crystal  space group  system  method  remark  result
LiCd2AlSe4  I-42m  -  HSE06  -  lowest optical phonon frequency at Γ (imaginary shown as negative) 56.71 cm-1
Au1 B1  P3̄m1  -  TM  -  formation energy per atom 0.5 eV per atom
MnS2  R-3m  +1.2% biaxial strain in the (0001) plane  r2SCAN+rVV10  -  strain along the (0001) plane normal -0.644 %
HfSSe  P21/m  -  r2SCAN+rVV10  without LO-TO splitting  maximum zone-center phonon frequency (no LO-TO splitting) 313 cm-1
TlHgFCl2  P21/m  -  HISS  -  calculated smallest valence-to-conduction band gap at the same k-point 4.081 eV
Mg3 Zr1  P6̄m2  -  r2SCAN  -  formation energy per atom 0.0 eV per atom
Ti3Pd  Pm-3n  -  PBEsol  -  Poisson's ratio (Voigt–Reuss–Hill average) 0.352; longitudinal wave speed c_L in a polycrystal 5.704 km/s; polycrystalline shear wave velocity 2.725 km/s; Θ_D (elastic) 365.4 K
VPdNi2Ge2  P4mm  at 5 GPa  PET-OMAD-S (machine-learned potential)  -  cell volume per atom 13 A^3/atom
Co1 Rh4  C2/m  -  HSE06  -  D(E) averaged from about 0.4 eV below to about 0.4 eV above E_F 0.766 states/eV per atom; spin polarisation in the vicinity of the Fermi level 0.38 %; largest atomic spin magnetic moment 2.396 μ_B
Ge4 Pb1 S2 Se3  R3m  -  PBEsol  without LO-TO splitting  maximum zone-center phonon frequency (no LO-TO splitting) 241 cm-1
Se4 Tl3 V1  I4̄3m  +1.5% (111) biaxial strain  r2SCAN  -  lowest optical phonon frequency at Γ (imaginary shown as negative) 29.42 cm-1; ⟨ε_∞⟩ 8.017; long-wavelength refractive index n_∞ averaged over polarisation directions 2.831
Nb2 S1 Se5 Sn1  P3m1  -  rVV10  -  bulk modulus B 40 GPa
Bi1 Cu1 Hf1 S4  Imma  -  r2SCAN+rVV10  -  formation energy per atom -1.0 eV per atom
KAg3HfSe4  P-43m  -  DD-r2SCANH  -  calculated smallest valence-to-conduction band gap at the same k-point 3.496 eV
Ag1 Co2 Hf1  P4/mmm  -  BEEF-vdW  -  D(E) averaged from about 0.2 eV below to about 0.2 eV above E_F 0.731 states/eV per atom; mean Fermi speed 2.077 10⁵ m/s; spin polarisation in the vicinity of the Fermi level -87.38 %; shear modulus (VRH average) 80.02 GPa; VRH Young's modulus 205.0 GPa; stiffness matrix element C11 242.2 GPa
ordered AlP₀.₆As₀.₄  Imm2  -  PET-MAD-S 1.6+D3(BJ) (machine-learned potential)  -  shear modulus (VRH average) 44.89 GPa; VRH Young's modulus 112.7 GPa; Poisson's ratio (Voigt–Reuss–Hill average) 0.256; empirically estimated Vickers hardness 6.778 GPa; longitudinal wave speed c_L in a polycrystal 6.788 km/s; polycrystalline shear wave velocity 3.890 km/s